Computed values

When MnZn (space group Pm-3m) is calculated with GGA-PBE (remark: not the ground state), the net moment is 1.41 μB per atom.

When FeW (space group Pm-3m, no. 221) is calculated with DFT-LDA, the net moment is 0.81 μB per atom.

We ran GGA-PBE on Co2PtNi2 (space group R3m, no. 160) and found that its net moment is 0.98 μB per atom.

We ran r2SCAN meta-GGA on FePdSn4 (space group I422, no. 97) and found that its net moment is 0.30 μB per atom.

We ran GGA-PBEsol on a (0 0 1)-oriented B20 MnSi surface (space group P213, no. 198) (4.5 Å thick layer) and found that its net moment is 1.06 μB per atom.

We ran DFT-LDA on a (11-20)-oriented CoAg surface (space group P-6m2, no. 187) (4.1 Å thick layer) and found that its net moment is 0.93 μB per atom.

We ran PBE+U on ordered Hf0.5Ti0.5VO4 (space group P2, no. 3) and found that its net moment is 0.17 μB per atom.

We ran GGA-PBEsol on the (100) surface of LiFeAs (space group P4/nmm) (3.8 Å film) and found that its net moment is 0.73 μB per atom.

When a (1 0 0)-oriented LaMnRuSi2 surface (space group I-4m2, no. 119) (6.1 Å thick layer) is calculated with GGA-PBEsol, the net moment is 0.55 μB per atom.

We ran vdW-DF-C09 on a sheet of WV2MoO10 (space group P-4) (1 layer) and found that its net moment is 0.14 μB per atom.

When Fe3Co2Pt (space group P4/mmm) is calculated with GGA-PBE, the net moment is 2.02 μB per atom.

When Fe3Pd (space group Cmmm, no. 65) is calculated with WC, the net moment is 2.11 μB per atom.

When the (11-20) surface of EuGe2 (space group P6/mmm) (6.6 Å film) is calculated with GGA-PBE, the net moment is 2.33 μB per atom.

When a sheet of NiClI (space group R3m) (1 layer) is calculated with DFT-LDA, the net moment is 0.62 μB per atom.

We ran GGA-PBEsol on a (1 1 0)-oriented Mn2CuAl surface (space group Pmmm, no. 47) (4.3 Å thick layer) and found that its net moment is 1.67 μB per atom.

We ran PBE+D3(BJ) on CrNbS4 (space group Cm, no. 8) and found that its net moment is 0.08 μB per atom.